Calculated properties

Ir₂ZnB (space group Cmcm, #63) by DFT (r2SCAN) (remark: metallic, and in good metals electrons carry most of the heat) => K/G 2.63, compressional wave velocity 4.89 km s⁻¹, transverse sound velocity 2.46 km s⁻¹, mean acoustic wave velocity 2.75 km s⁻¹, Debye temperature θD 356 K, minimal lattice thermal conductivity (k_min) 1.0 W/(m·K)